Computed values

TASK predicts that an O vacancy with added H near the interface of amorphous SiO2 on amorphous InGaZnO4 (2.2 Å into the amorphous InGaZnO4 from interface 1) (remark: one site in one model; one charge is only metastable; the glass itself may hold the carrier; the passivant doesn't stay bonded at the defect; includes a wider rearrangement of the stack; its depth differs with its charge; the same calculation in HSE06 missed its lab check) has a transition level above valence band of amorphous InGaZnO4 (+3/+2) of 2.76 eV. HSE06 gives oxygen-vacancy–selenium complex near the interface of an amorphous Al2O3 film on amorphous InGaZnO4 (a-Al2O3 side of interface 1, d = 0.6 Å) (remark: one site in one model; includes a wider rearrangement of the stack; this method missed its lab check) a transition level above valence band of amorphous InGaZnO4 (+2/0) of 2.26 eV. r2SCAN predicts that interstitial H atom in the vicinity of the a-HfO2/a-InGaZnO4 interface (5.8 Å into the amorphous InGaZnO4 from interface 1, bonded to 1 O at charge +1, bonded to 1 Ga + 1 In + 1 Zn at charge -1) (remark: one site in one model; one charge is only metastable; the glass itself may hold the carrier; the same calculation in HSE06 missed its lab check) has a transition level above valence band of amorphous InGaZnO4 (+1/-1) of 2.49 eV.